First-principles data

Task: estimate the HSE06 on r2SCAN geometries result for an O atom (neighbours Ga at 1.88 Å (which has 4 O), Ga at 1.89 Å (4 O), In at 2.17 Å (5 O); H at 2.22 Å; 2.22 Å from the defect) at interstitial H (charge 0; as H on metal; nearest metals Zn at 1.8 Å, Ga at 2.1 Å, Ga at 2.4 Å, Ga at 2.6 Å and Ga at 3.3 Å) in melt-quenched amorphous InGaZnO4 (quench rate 3 K/ps) (remark: a learned potential made the glass; the structure isn't a minimum in HSE06; this form is never the stable one in HSE06).
Answer: s-orbital spin population in the atom's PAW sphere 0.005 electrons and p-orbital spin population in the atom's PAW sphere 0.069 electrons